Formula & Symmetry & Method & Remark & Mean electron mass [m_e] \\
\hline
monoclinic LiCu2VS3Se & Cm, No. 8 & DFT (PBEsol) & doubtful & 2.68 \\
tetragonal LiAu2SbS4 & I-4, No. 82 & DFT (r2SCAN) & doubtful: the gap is so narrow that the bands may be inverted & 0.09 \\
rhombohedral CuYTe2 & R3m, No. 160 & WC & doubtful: the gap is so narrow that the bands may be inverted & 2.74 \\
monoclinic ordered Al2Se1.5S1.5 & Cm, No. 8 & r²SCAN+D3(BJ) & doubtful & 0.41 \\
monoclinic H2Sn2SOI2 & Cm, No. 8 & rVV10 & - & 0.35 \\
orthorhombic ordered Mg0.25Cd0.75Se0.5Te0.5 & Cmm2, No. 35 & PBEsol+D3 & - & 0.10 \\
tetragonal B2CSe & I-42d, No. 122 & DFT (r2SCAN) & - & 0.33 \\
triclinic Ga4AlAs4N & P1, No. 1 & DFT (PBEsol) & - & 0.05 \\